Simulation summary

- (001)-oriented SrTiO3/SrZrO3 perovskite superlattice, 2/2 cation-layer sequence, fully relaxed, Pmc2₁ symmetry, pseudocubic axes ordered a ≤ b: PBEsol (remark: not checked against measurements; the cell is polar, so this may be a frozen ferroelectric's response; omits the quantum motion that keeps real SrTiO3 non-polar) ionic contribution to the polarization based on formal charges 13.9 μC/cm2
- (Bi, Sc) co-substituted perovskite BaTiO3 (1 Bi on Ba sites and 1 Sc on Ti sites per 8 formula units), one quasi-random supercell, stress: none, space group: R3m, pseudocubic axes: a ≤ b ≤ c: r2SCAN+rVV10 (remark: not checked against measurements; the cell is polar, so this may be a frozen ferroelectric's response; includes local shifts around the defects) ionic contribution to the polarization based on formal charges 29.0 μC/cm2
- rutile TiO2 with 3 Ti replaced by V and 1 by Li in a supercell of 16 formula units, lowest-energy configuration in the search, zero-stress geometry, symmetry Cm, a ≤ b along the parent rutile axes: LDA (remark: not checked against measurements; functionals disagree on whether it's polar; the cell is polar, so this may be a frozen ferroelectric's response; undoped rutile TiO2 comes out much too soft; includes local shifts around the defects) ionic contribution to the polarization based on formal charges 16.2 μC/cm2
- (Bi, Sc) co-substituted perovskite CaTiO3 (4 Bi on Ca sites and 4 Sc on Ti sites per 8 formula units), monoclinic Cc, single special quasirandom structure at zero stress, pseudocubic axes a ≤ b ≤ c: r2SCAN+rVV10 (remark: not checked against measurements; the perovskite cell's tilts and polarity may come from its cation order; the cell is polar, so this may be a frozen ferroelectric's response; includes local shifts around the defects) ionic contribution to the polarization based on formal charges 47.8 μC/cm2
- anatase TiO2:Al,V (1 Al and 1 V at Ti sites, 16-formula-unit cell), lowest-energy configuration found, zero stress, space group Pm, axes of the ideal anatase cell with a ≤ b: r2SCAN+rVV10 (remark: not checked against measurements; the cell is polar, so this may be a frozen ferroelectric's response; includes local shifts around the defects) ionic contribution to the polarization based on formal charges 3.2 μC/cm2
- perovskite-type BaTiO3 containing 4 K on Ba sites and 4 Nb on Ti sites per 8 formula units, monoclinic Cc, single special quasirandom structure at zero stress, pseudocubic axes a ≤ b ≤ c: r2SCAN+rVV10 (remark: not checked against measurements; the cell is polar, so this may be a frozen ferroelectric's response; includes local shifts around the defects) ionic contribution to the polarization based on formal charges 10.5 μC/cm2
- perovskite BaTiO3 with 1 La for Ba and 1 Al for Ti in 8 formula units, one quasi-random cell, stress-free, space group R3m, pseudocubic axes a ≤ b ≤ c: LDA (remark: not checked against measurements; the cell is polar, so this may be a frozen ferroelectric's response; includes local shifts around the defects) ionic contribution to the polarization based on formal charges 8.3 μC/cm2
- PbTiO3 perovskite, (110) layer biaxially strained by +2%, P1 space group, pseudocubic a axis no longer than b: PBEsol (remark: not checked against measurements; the cell is polar, so this may be a frozen ferroelectric's response) ionic contribution to the polarization based on formal charges 59.8 μC/cm2
- rutile TiO2 with 1 Ti replaced by Lu and 1 by Ta in a supercell of 16 formula units, lowest-energy configuration in the search, zero-stress geometry, symmetry Cm, a ≤ b along the parent rutile axes: LDA (remark: not checked against measurements; the rutile cell can't hold a distortion that may lower it; functionals disagree on how polar it is; the cell is polar, so this may be a frozen ferroelectric's response; undoped rutile TiO2 comes out much too soft; includes local shifts around the defects) ionic contribution to the polarization based on formal charges 1.2 μC/cm2
- Ruddlesden-Popper Sr4Ti3O10 supercell (2 f.u.) containing 1 La on the Sr sublattice and 1 Sc on the Ti sublattice, lowest-energy arrangement found, stress-free, in P1, axes from the undistorted RP structure with a ≤ b: LDA (remark: not checked against measurements; the Ruddlesden-Popper cell can't hold tilts that may lower it; the cell is polar, so this may be a frozen ferroelectric's response; includes local shifts around the defects) ionic contribution to the polarization based on formal charges 4.7 μC/cm2
- perovskite-type SrZrO3 incorporating 1 Sc on the Zr sublattice and 1 H in the interstices per 8 formula units, zero-stress geometry in P1, lowest-energy atomic arrangement found, axes chosen so that a_pc ≤ b_pc ≤ c_pc: r2SCAN+rVV10 (remark: not checked against measurements; the cell is polar, so this may be a frozen ferroelectric's response; includes local shifts around the defects) ionic contribution to the polarization based on formal charges 1.8 μC/cm2